Calculated properties

1. LiAuO2 in C2/m: r²SCAN (remark: doubtful) hole eff. mass (directional harmonic avg.) 1.734 m₀
2. KRb2CuO2 in I4/mmm, #139: HSE06 (remark: doubtful) hole eff. mass (directional harmonic avg.) 2.463 m₀
3. Ra2LaAsO6 in Fm-3m, #225: PBEsol (remark: doubtful) hole eff. mass (directional harmonic avg.) 1.880 m₀
4. Mg2SrBr6 in P-62m: AM05 hole eff. mass (directional harmonic avg.) 0.730 m₀
5. Cs3TeO4F in P-43m, #215: rMS-RPBEl (remark: doubtful) hole eff. mass (directional harmonic avg.) 3.921 m₀
6. In5PAs3Sb in Imm2: AK13 hole eff. mass (directional harmonic avg.) 0.127 m₀
7. ordered Sn0.75Si0.25S2 in P-4, #81: r²SCAN (remark: doubtful) hole eff. mass (directional harmonic avg.) 1.919 m₀
8. RbNa2SbSeS3 in Cm, #8: PBEsol hole eff. mass (directional harmonic avg.) 1.620 m₀
9. PbP2O6 in C2/m, #12: PBEsol+U hole eff. mass (directional harmonic avg.) 1.587 m₀
10. GeSnTeSe in Cm, #8: LDA (remark: doubtful: the gap is so narrow that the bands may be inverted) hole eff. mass (directional harmonic avg.) 0.195 m₀
11. K2MgGeSe2S2 in C2, #5: PBEsol (remark: doubtful) hole eff. mass (directional harmonic avg.) 1.278 m₀
12. ordered CaI1.25Cl0.75 in Cm, #8: r2SCAN+D3(BJ) hole eff. mass (directional harmonic avg.) 0.952 m₀, highest Γ-point phonon frequency of the simulation cell 252.6 cm⁻¹, mixing energy relative to CaI2 and CaCl2 in the R-3m structure 16.20 meV/atom
13. Sr2ZnO2I2 in C2/m, #12: r2SCAN+D3(BJ)-ATM hole eff. mass (directional harmonic avg.) 1.366 m₀
14. Li2Ga2SeSTe2 in P1, #1: mBJ hole eff. mass (directional harmonic avg.) 0.643 m₀
15. NaBaAgGeSe4 in I-4, #82: r2SCAN+rVV10 hole eff. mass (directional harmonic avg.) 1.054 m₀
16. Hf2GeSiO8 in C2/m, #12: r²SCAN (remark: doubtful: two programs disagree under PBEsol) hole eff. mass (directional harmonic avg.) 1.774 m₀
17. NaAuF6 in R-3: PBEsol hole eff. mass (directional harmonic avg.) 4.384 m₀, elastic stiffness coefficient c11 12.66 GPa, elastic stiffness coefficient c12 10.85 GPa, elastic stiffness coefficient c13 16.29 GPa, elastic stiffness coefficient c33 45.98 GPa
18. RbKPdBr2Cl2 in P2/m, #10: AM05 (remark: doubtful) hole eff. mass (directional harmonic avg.) 3.272 m₀
19. BeGa2Te3Se in P1, #1: PBEsol+D3 hole eff. mass (directional harmonic avg.) 0.241 m₀
20. BaSr4N2Te2 in C2/m, #12: r2SCAN+D3(BJ) (remark: doubtful) hole eff. mass (directional harmonic avg.) 1.790 m₀
21. PbCd2Se3 in P3m1, #156: GLLB-SC hole eff. mass (directional harmonic avg.) 0.904 m₀
22. Pb3SnS3Se in R3m, #160: HLE17 (remark: doubtful) hole eff. mass (directional harmonic avg.) 0.196 m₀
23. NaAlBiH in P63mc, #186: r²SCAN hole eff. mass (directional harmonic avg.) 0.177 m₀
24. ZrSi2C3 in P3m1, #156: optB88-vdW (remark: doubtful) hole eff. mass (directional harmonic avg.) 0.906 m₀